First-principles data

At the r2SCAN level, CdZn₂O₃ (Cmc2₁) shows a hole conductivity effective mass (directional harmonic mean) of 0.416 mₑ.
At the LDA level, MgSnSi₂O₆ (R3) shows a hole conductivity effective mass (directional harmonic mean) of 1.207 mₑ.